Calculated properties

| Compound | Case | Theory | Remark | Bader charge of Ti (with the core hole, counting its charge) [e] |
|---|---|---|---|---|
| bare anatase-phase TiO2 (101) substrate | surface Ti atom (bonded to 5 O, and to O of the adsorbate; 0.8 Å below the adsorbate-free surface's top heavy atom) beside intact adsorbed CoCp(CO)2, adsorbed at an areal density of 0.86/nm² | r2SCAN on r2SCAN+rVV10 geometries | less sure, as electrons probably drifted into a level that the hole pulls down | 2.04 |